{"formula": "amorphous InGaZnO₄ with a low mass density of 5.53 g cm⁻³", "case": "In atom (neighbours O at 2.09, 2.10, 2.10, 2.12 and 2.15 Å; nearest metal Zn at 3.19 Å; 2.67 Å from the defect) at interstitial H (charge +1; as a hydroxyl; nearest metals Ga at 2.5 Å, In at 2.7 Å, In at 2.7 Å, In at 2.8 Å and Zn at 3.1 Å)", "xc": "r2SCAN ΔSCF", "remark": "not checked against measurements; a learned potential made the glass; without the cell's charged background, about 0.2 eV higher per unit of positive charge", "core-level In 3d binding-energy shift (relative to its element's mean in the defect-free film) [eV]": 0.13}